Q: What does PBEsol on rescaled RPBE geometries give for the Fᵢ defect in Co in P6₃/mmc (ferromagnetic, another low site, F next to 4 Co, 1.49 Å from the nearest ideal Co site) (remark: not checked against measurements)?
A: The relative energy (above RPBE's most stable site, which has F next to 6 Co; without zero-point energy) is 0.16 eV.

Task: estimate the B3LYP-D4/C-PCM result for the aqueous oxidation of the Si-P bond of SiH2(OH)-PH2 (a cluster model of phosphorus-doped silicon) by peracetic acid with HF (3 further explicit waters, etchant at 1 mol/L, its parts already together, multistep oxidation) (remark: this method missed its lab check; a lower path may exist).
Answer: Gibbs energy rise at 25 °C (between the two points that set ωB97M-V's barrier) 75.2 kJ/mol

Q: What does HSE06 on r2SCAN geometries give for the recoil ejection of F from the surface of H-covered Si(111) (one H on each first-layer Si) after incorporating 2.6 HF units per nm² of surface (kick along the outward normal to the F atom, which has 1 F-Si bond to the surface and is outermost, 1.15 nm² cell at 0 K) (remark: the same calculation in r2SCAN missed its lab check on differences between elements' cohesive energies)?
A: The frozen-atom removal energy (to take neutral F far away with every atom frozen) is 6.62 eV.

Task: estimate the optB86b-vdW on r2SCAN geometries result for vacancy-assisted copper migration in IrSi in Pnma (on Si's site, paired with a vacancy of Si, axes b < a < c, rich limits set by the pure elements or spontaneous vacancies, ignoring other compounds) (remark: the same calculation in r2SCAN missed its lab check; diffusion in real samples may be far faster).
Answer: activation energy of diffusion with equilibrium vacancies (Ir-rich) 2.63 eV and activation energy of diffusion with equilibrium vacancies (Si-rich) 3.92 eV